Calculated properties

* IrV5Te12 (Cm): r2SCAN+rVV10 magnetic moment on the iridium atom -0.08 μ_B
* α-EuB3O6: r²SCAN magnetic moment on the europium atom 5.97 μ_B
* RbGd(SO4)2·H2O (P2_1/c, monoclinic): r²SCAN magnetic moment on the gadolinium atom 6.88 μ_B
* LaNbVO6 (C2, monoclinic): r2SCAN+U magnetic moment on the vanadium atom 0.79 μ_B
* RbTl2VI6 (R3, rhombohedral): r2SCAN+U+rVV10 magnetic moment on the vanadium atom 2.02 μ_B
* NiPt4 (I4/m): r²SCAN magnetic moment on the nickel atom 1.05 μ_B, magnetic moment on the platinum atom 0.39 μ_B
* Ce2PaO6 (Immm, orthorhombic): r²SCAN magnetic moment on the cerium atom 0.50 μ_B
* K3CeSc2S6 (C2/m): r²SCAN magnetic moment on the cerium atom 0.99 μ_B
* BaAmCl6 (R-3, rhombohedral): r2SCAN+rVV10 magnetic moment on the americium atom 5.12 μ_B, magnetic moment on the chlorine atom -0.07 μ_B
* PuTcPH2 (Cmcm, orthorhombic): r²SCAN magnetic moment on the plutonium atom 4.21 μ_B, magnetic moment on the technetium atom -0.10 μ_B, magnetic moment on the phosphorus atom -0.09 μ_B
* NpS2 (Fm-3m): r²SCAN magnetic moment on the neptunium atom 2.96 μ_B, magnetic moment on the sulfur atom -0.08 μ_B
* Zr2RuAl3 (P6_3/mmc, hexagonal): r²SCAN magnetic moment on the zirconium atom 0.17 μ_B
* K2Zn3AlF12 (R-3m, rhombohedral): r²SCAN magnetic moment on the zinc atom 0.13 μ_B
* PuAgZnAs2 (P3m1, trigonal): r²SCAN magnetic moment on the plutonium atom 4.87 μ_B
* MgMnV2O6 (C2/c, monoclinic): r2SCAN+U magnetic moment on the manganese atom 4.11 μ_B, magnetic moment on the vanadium atom 0.84 μ_B
* Nb2CrMn (P4/mmm): r²SCAN magnetic moment on the niobium atom -0.27 μ_B, magnetic moment on the chromium atom 0.86 μ_B, magnetic moment on the manganese atom 0.46 μ_B
* EuY2S3 (P-3m1, trigonal): r²SCAN magnetic moment on the europium atom 6.78 μ_B
* Hf4AuC2S (P-6m2, hexagonal): r²SCAN magnetic moment on the gold atom 0.03 μ_B
* LiCeBe2H8 (P-3): r²SCAN magnetic moment on the cerium atom 0.92 μ_B
* RaCo2(PO4)2 (R-3, rhombohedral): r2SCAN+U magnetic moment on the cobalt atom 2.63 μ_B
* AgTa2F12 (P-1, triclinic): r2SCAN+rVV10 magnetic moment on the silver atom 0.62 μ_B
* Na3Cd3RuO8 (R-3m): r²SCAN magnetic moment on the ruthenium atom 0.73 μ_B
* Ti4Co (I4/m): r²SCAN magnetic moment on the titanium atom 0.18 μ_B, magnetic moment on the cobalt atom -1.23 μ_B
* CeTiO3Br (C2/m, monoclinic): r2SCAN+U magnetic moment on the cerium atom 0.92 μ_B
* EuPd3Al2 (P6/mmm): r²SCAN magnetic moment on the europium atom 6.83 μ_B
* KLiUSe3 (Cmcm, orthorhombic): r2SCAN+rVV10 magnetic moment on the uranium atom 2.04 μ_B
* Cu3SiO4 (I-42m, tetragonal): r²SCAN magnetic moment on the oxygen atom 0.05 μ_B
* Sr2CaGa2 (P4/mbm, tetragonal): r²SCAN magnetic moment on the calcium atom 0.05 μ_B
* TiTa3 (Fm-3m): r²SCAN magnetic moment on the titanium atom 0.74 μ_B
* Rb6MnP4 (P63mc): r2SCAN+rVV10 magnetic moment on the manganese atom 2.20 μ_B
* Rb5ZnO2Te (P4/mmm, tetragonal): r2SCAN+rVV10 magnetic moment on the oxygen atom 0.03 μ_B
* Cs2CdZn3F12 (R-3m, rhombohedral): r²SCAN magnetic moment on the cadmium atom 0.06 μ_B, magnetic moment on the zinc atom 0.21 μ_B